tetragonal Os2Al3 (space group I4/mmm, No. 139), 0.2 at.% excess Al
functional: RPBE + transition-state theory with r2SCAN vibrations
remark: the same calculation in r2SCAN missed its lab check on diffusion in compounds; uses lower magnetic states in which it wasn't relaxed; a lower path may exist
activation energy for net-transport (non-tracer) diffusion of whole formula units along the c axis at 300 °C: 4.63 eV
base-10 logarithm of the formula-unit diffusion coefficient for net, non-tracer transport parallel to c, in cm²/s, at 100 °C: -62.0
base-10 logarithm of the formula-unit diffusion coefficient for net, non-tracer transport parallel to c, in cm²/s, at 300 °C: -40.2
base-10 logarithm of the formula-unit diffusion coefficient for net, non-tracer transport parallel to c, in cm²/s, at 400 °C: -34.1